DFT results

Compound	Symmetry	Case	Method	Remark	Result	expt.
kyanite-type Al2GeO5	-	-	DFT-HSE06	-	calculated min. direct gap 6.12 eV	-
LaTh3N5	P3m1	-	DFT-r2SCAN	-	average volume per atom 18.1 A^3/atom	-
orthorhombic VNa3O4	Pmn21	-	DFT-r2SCAN	-	average volume per atom 14.7 A^3/atom	-
BP, doped with 10^20.35 cm⁻³ Be, grown at 1100 °C with anion share 0.45	-	-	VASP (PBEsol with hybrid band edges)	in holes, at the solubility limit	log10 of the maximum achievable doping in cm⁻³ 18.71	-
ice VIII (H2O)	I41/amd	-	DFT-r2SCAN	-	calculated density 1.58 g/cm3; ΔE vs. competing phases 15 meV per atom; atomization energy per atom 3.53 eV atom⁻¹	density = 1.5 g/cm³ (ice VIII, 98 K, quenched, metastable at 1 atm, X-ray diffraction); H2O (ice, P63/mmc): cohesive energy = 977.22 kJ/mol (270 K, enthalpy of atomisation from thermochemical data)
tetragonal RuErSi	P4/nmm	(001) slab	DFT-r2SCAN	-	N adsorption energy (r2SCAN) -1.49 eV	-
(111) silicon face of cubic SiC strained by −3% and functionalized with one-third of a monolayer each of arsenic, hydrogen and NH2 groups	-	-	DFT-PBEsol	-	ΔE_graft 0.317 eV per site	-
cubic Sn2K2O3	-	-	r²SCAN+rVV10	-	E_f -1.64 eV atom⁻¹	-
monoclinic Bi4Sm2O9	P2/m	-	DFT-r2SCAN	4f levels left out	calculated min. direct gap 1.49 eV	-
HfO2:Ti with a 3-fold VO beside the dopant (Δμ(O) = −3.7 eV)	-	-	our DFT code (r²SCAN, Freysoldt)	-	defect relaxation energy for the first captured electron 1.03 eV; optical trap depth of the first electron 2.87 eV; binding energy (BE) 0.436 eV	-
cubic AuAgAc2	Fm-3m	(211) slab	DFT-PBE	-	surface energy 0.68 J m-2	-
tetragonal SnInO3F	P42/m	-	DFT-r2SCAN	-	calculated density 5.20 g/cm3; ΔE vs. competing phases 187 meV per atom; atomization energy per atom 4.41 eV atom⁻¹	-
orthorhombic CuY2CsS4	Cmcm	-	DFT-r2SCAN	-	total magnetic moment per atom 0.00 μ_B/atom	-
tetragonal Ni2ErGe2	I4/mmm	(103) slab	PET-MAD	-	MLIP molecular adsorption energy of H2 (MLIP-relaxed structures) -0.36 eV	-
Cs8Sb2O9	P-1	-	DFT-r2SCAN	-	average volume per atom 26.9 A^3/atom	-
double perovskite YBa2SbO6	-	(100) slab	DFT-r2SCAN	-	surface energy 1.17 J m-2	-
tetragonal Pt5SiSb2	I4/mcm	-	DFT-r2SCAN	-	total magnetic moment per atom 0.00 μ_B/atom	-
hexagonal Al4RaLiO6N	P63mc	-	DFT-r2SCAN	-	average volume per atom 12.2 A^3/atom	-
tetragonal Li2SO4	I-42m	-	DFT-r2SCAN	-	E_f -2.04 eV atom⁻¹	Li2SO4 (II, P21/c): formation enthalpy = -1434.4 kJ/mol
NaAcTe2	R-3m	-	DFT-HSE06	-	calculated min. direct gap 2.92 eV	-
tetragonal CuBaN	P42/mmc	-	DFT-r2SCAN	-	calculated Eg 0.00 eV	-
tetragonal RuAcSi	P4/nmm	(001) slab	DFT-r2SCAN	-	E_vac − EF 2.33 eV	-
orthorhombic Au2ICl	Cmme	-	r²SCAN+rVV10	-	calculated Eg 1.64 eV	-
Ca-doped Al10Ga26N36	-	-	VASP (HSE06 on PBE+U geometries)	-	trap level above the valence band edge 0.9343 eV; hole-capture barrier energy 0.109 eV; base-10 logarithm of the hole capture coefficient -6.46 cm³/s; temperature of the DLTS peak 416 K	-
tetragonal Pr2O2Te	I4/mmm	-	DFT-r2SCAN	4f moments left out	total magnetic moment per atom 0.00 μ_B/atom	-
orthorhombic Pb2OSe	Pnma	-	DFT-HSE06	-	calculated min. direct gap 1.56 eV	-
monoclinic AlLuI4	P2/c	-	DFT-r2SCAN	-	E_f -0.99 eV atom⁻¹	-
AcCoSb2	P4/nmm	-	DFT-r2SCAN	-	calculated density 8.28 g/cm3; ΔE vs. competing phases 130 meV per atom; atomization energy per atom 4.01 eV atom⁻¹; DOS at the Fermi level 0.51 per eV per atom	-
Br-Si(O)-O-Si-H dimer structure at +1% strain	-	-	DFT-PBE	-	destabilization energy from strain and crowding 0.72 eV per dimer; IE 5.31 eV	-
La3Si6N11	P4bm	-	DFT-r2SCAN	-	total magnetic moment per atom 0.00 μ_B/atom	-
Th4B	Pm-3m	-	r²SCAN+rVV10	-	calculated density 10.81 g/cm3; ΔE vs. competing phases 262 meV per atom; atomization energy per atom 6.25 eV atom⁻¹; DOS at the Fermi level 1.12 per eV per atom	-
F–Si(NH)–NH–Si–OCH3 dimers	-	-	DFT-PBE	-	destabilization energy from strain and crowding 0.75 eV per dimer; IE 4.03 eV	-